DFT results

According to rev-vdW-DF2, solid C2H9B3Cl2N4 (SMILES CN(C)B1NB(Cl)NB(Cl)N1) (molecular solid, space group: P-1, formula units per primitive cell: 4) has a mean r(B–Cl) of 1.802 angstrom, a mean r(B–N) of 1.431 angstrom, a min. intermol. Cl-H dist. of 2.43 angstrom, a shortest B···B contact between neighboring molecules of 3.35 angstrom and a shortest C···C contact between neighboring molecules of 3.23 angstrom.